formula, space group, system, method, result, experiment
Sr2O(O3), "Cmcm, No. 63", (110) slab, DFT (r2SCAN), surface energy 0.64 J/m^2, -
VWCu2, "P-1, No. 2", -, DFT (r2SCAN), volumetric mass density 11.45 g/cc; formation energy ΔEcp relative to the most competing phases 35 meV per atom; cohesive energy Ec 5.11 eV per atom; DOS at EF 0.55 per eV per atom, -
ScCrC2, "P6_3/mmc, No. 194", -, DFT (r2SCAN), G-modulus 140 GPa; elastic modulus (E) 338 GPa, -
CaMnHf2Se6, "C2/m, No. 12", -, DFT (r2SCAN), atomic volume 26.2 A^3/atom, -
WSi3, "Pmma, No. 51", -, DFT (r2SCAN), net magnetization 0.00 μB per atom, -
CrF3 (chromium(III) fluoride), "Pnma, No. 62", -, r2SCAN+U, volumetric mass density 3.79 g/cc; formation energy ΔEcp relative to the most competing phases 5 meV per atom, CrF3 (R-3c): density 3.8 g/cm³ (288 to 298 K)
PrPtPb, "F-43m, No. 216", -, DFT (r2SCAN), Pt d-projected density of states at the Fermi level 0.66 per eV per Pt atom, -
Ca4NiO5, "Pmma, No. 51", -, r2SCAN+U, formation energy -2.84 eV per atom, -